First-principles data

Task: estimate the r2SCAN result for Ce2Ni3Si5 (space group Ibam).
Answer: volume 15.6 Å³/atom

Q: What does r2SCAN give for Ga2Al2GeO8 (space group C2/m)?
A: The shear modulus is 92.1 GPa, the Young's modulus is 237 GPa, the Poisson ratio is 0.29, the density is 4.81 g/cm³, the hydrostatic bulk modulus is 177 GPa and the universal anisotropy index is 0.60.

Task: estimate the HSE06 result for C12H10CdN2O4 (space group I4122).
Answer: computed band gap 4.02 eV

Q: What does HSE06 give for MgZnMnF6 (space group P-31c)?
A: The computed least direct gap is 5.28 eV.

Task: estimate the r2SCAN+U+rVV10 result for KCaCu2Cl6 (space group P-1).
Answer: mean Bader charge (K) 0.87 e, mean Bader charge (Ca) 1.60 e, mean Bader charge (Cu) 0.82 e and mean Bader charge (Cl) -0.68 e

Task: estimate the r2SCAN+U shifted to the HSE06 gap result for Cu2Mn3Ti(PO4)6 (space group P1).
Answer: refractive index at 589 nm (nearly perpendicular to the ab plane) 1.97, refractive index at 589 nm (at 42° from b) 2.06 and refractive index at 589 nm (at 15° from a) 2.10

Task: estimate the r2SCAN result for Mo2Rh2Pt (space group C2/c).
Answer: reflectance (450 nm) 65 %, reflectance (550 nm) 65 %, reflectance (633 nm) 65 % and reflectance (650 nm) 65 %

Q: What does r2SCAN give for Ba2CaZn (space group P4/mmm)?
A: The absorption of a small sphere in water (400 to 700 nm) is 47 μm²/μm³ and the absorption of a small sphere in water (700 to 1350 nm) is 7.5 μm²/μm³.